{"compound": "Zr4CuGe", "space_group": "P4/mcc", "method": "r2SCAN", "theoretical density [g/cm³]": 7.05, "formation energy with respect to competing phases [meV atom⁻¹]": 42, "cohesive energy Ec [eV atom⁻¹]": 5.51, "density of states at the Fermi energy [per eV per atom]": 1.09}
{"compound": "Rb2InGe4As7", "space_group": "Cm", "system": "(20-1) facet", "method": "r²SCAN+rVV10", "remark": "perhaps lowered by a distortion", "surface energy γ [J m⁻²]": 0.45}
{"compound": "CdZnTe2", "space_group": "P-4m2", "method": "HSE06+D3", "formation energy from the elements [eV atom⁻¹]": -0.49}
{"compound": "MnZrO3", "space_group": "R3c", "method": "the RPA on the spins' coupling (on r²SCAN+U's orbitals)", "RPA ferromagnetic stabilization energy [meV per magnetic atom]": -24, "RPA cation–anion–cation exchange constant [meV]": -4.0}
{"compound": "CaNiIn2", "space_group": "Cmcm", "method": "the RPA on formation and cohesion (on r²SCAN's orbitals)", "RPA atomization energy per atom [eV atom⁻¹]": 3.06}
{"compound": "Cu2InAlSe4", "space_group": "I-4", "method": "HSE06", "magnetic moment per atom [μ_B/atom]": 0.00}
{"compound": "ZnMo2O4", "space_group": "Fd-3m", "method": "r²SCAN+U", "formation energy from the elements [eV atom⁻¹]": -1.88}
{"compound": "CuSbAs2", "space_group": "I-42d", "method": "r²SCAN+rVV10", "theoretical density [g/cm³]": 5.83, "formation energy with respect to competing phases [meV atom⁻¹]": 64, "cohesive energy Ec [eV atom⁻¹]": 3.20, "density of states at the Fermi energy [per eV per atom]": 0.09}
{"compound": "Ti4GeC2", "space_group": "Cmcm", "method": "r2SCAN", "theoretical density [g/cm³]": 5.30, "formation energy with respect to competing phases [meV atom⁻¹]": 32, "cohesive energy Ec [eV atom⁻¹]": 6.29, "density of states at the Fermi energy [per eV per atom]": 0.44}
{"compound": "CdInAlS4", "space_group": "I-4", "method": "r2SCAN", "formation energy from the elements [eV atom⁻¹]": -0.96}
{"compound": "Sr2MnTeO6", "space_group": "P21/c", "method": "r²SCAN+U", "magnetic moment per atom [μ_B/atom]": 0.00}
{"compound": "Ca2MoO4", "space_group": "Pbca", "method": "r2SCAN", "theoretical density [g/cm³]": 4.35, "formation energy with respect to competing phases [meV atom⁻¹]": 67, "cohesive energy Ec [eV atom⁻¹]": 5.77}
{"compound": "SnGeO4", "space_group": "Cmmm", "method": "the RPA on formation and cohesion (on r²SCAN's orbitals)", "remark": "from white Sn", "RPA formation energy [eV atom⁻¹]": -1.86}
{"compound": "Th3AsN3", "space_group": "R3m", "method": "r²SCAN, harmonic", "lowest zone-center optical phonon frequency from r2SCAN (imaginary modes shown as negative) [cm-1]": 63, "highest optical phonon frequency at the Gamma point calculated with r2SCAN without LO/TO splitting [cm-1]": 554, "lowest wavenumber of the cell-doubling phonons calculated with r2SCAN (negative if imaginary) [cm-1]": 38, "softest unstable phonon frequency calculated with the r2SCAN functional (negative, or 0 if there is none) [cm-1]": 0, "maximum phonon wavenumber at the r2SCAN level [cm-1]": 620, "average phonon frequency ⟨ω⟩ calculated with r2SCAN [cm-1]": 242}
{"compound": "beta-TeI", "space_group": "C2/m", "method": "r²SCAN+rVV10", "calculated E_gap [eV]": 0.91, "observed": "band gap = 0.78 eV (β, single crystal, thermal gap from conductivity, electrical conductivity vs temperature)"}
{"compound": "K2NiF4-type Ba2RuO4", "system": "(001) facet", "method": "r2SCAN", "workfunction [eV]": 1.75}
{"compound": "Mn3Pt7", "space_group": "Cmmm", "method": "r2SCAN", "shear elastic modulus [GPa]": 88, "E [GPa]": 231}
{"compound": "layered LiCoO2", "space_group": "R-3m", "method": "r2SCAN", "calculated E_gap [eV]": 1.91}
{"compound": "CoPd7", "space_group": "I4/mmm", "system": "(112) facet", "method": "r2SCAN", "workfunction [eV]": 4.81}
{"compound": "TiPN3", "space_group": "C2/c", "system": "no spin", "method": "r2SCAN", "theoretical density [g/cm³]": 3.83, "cohesive energy Ec [eV atom⁻¹]": 5.58}
{"compound": "Ti6N5", "space_group": "C2/m", "method": "r2SCAN", "formation energy from the elements [eV atom⁻¹]": -1.85}
{"compound": "ScAu15", "space_group": "Im-3m", "method": "r2SCAN", "theoretical density [g/cm³]": 17.63, "cohesive energy Ec [eV atom⁻¹]": 3.62, "density of states at the Fermi energy [per eV per atom]": 0.36}
{"compound": "SrPtGa", "space_group": "Pnma", "system": "no spin", "method": "r2SCAN", "bulk modulus [GPa]": 77}
{"compound": "Lu3C2Bi", "space_group": "P63/mmc", "method": "r2SCAN", "cell volume per atom [Å^3/atom]": 19.3}